{"formula": "amorphous InGaZnO4 (cooled at 3 K/ps)", "case": "In atom (bonded to 4 O and 1 H; to 6 O without the defect; 1.80 Å from the defect) at interstitial H (charge -1; as H on metal; nearest metals Zn at 1.7 Å, In at 1.8 Å, In at 2.8 Å, Ga at 3.3 Å and Zn at 3.5 Å)", "xc": "HSE06 on r²SCAN geometries", "remark": "such values missed their lab check, which had only other elements; a learned potential made the glass; usually not the lowest form at this charge", "C_Q(¹¹⁵In) [MHz]": 140}